Calculations on oxygen-vacancy–sulfur complex near the interface of an amorphous HfO2 film on amorphous InGaZnO4 (0.8 Å into the a-InGaZnO4 from interface 1) with DFT-HSE06 (remark: one site in one model; a metastable level; the glass itself may hold the carrier; includes a wider rearrangement of the stack; this method missed its lab check) yield a transition level above valence band of amorphous InGaZnO4 (+1/0) of 1.79 eV.

Calculations on oxygen-vacancy–sulfur complex near the interface of an amorphous Al2O3 film on amorphous InGaZnO4 (1.5 Å into the a-InGaZnO4 from interface 1) with HISS (remark: one site in one model; a metastable level in HSE06; the glass itself may hold the carrier; the same calculation in HSE06 missed its lab check) yield a transition level above valence band of amorphous InGaZnO4 (+2/+1) of 3.29 eV.

Calculations on an O vacancy with 2 neighboring O replaced by 2 N, near the a-SiO2/a-InGaZnO4 interface (0.8 Å into the a-InGaZnO4 from interface 1) with HISS (remark: one site in one model; includes a wider rearrangement of the stack; an unsure charge correction; the same calculation in HSE06 missed its lab check) yield a transition level above valence band of amorphous InGaZnO4 (+4/0) of 2.24 eV.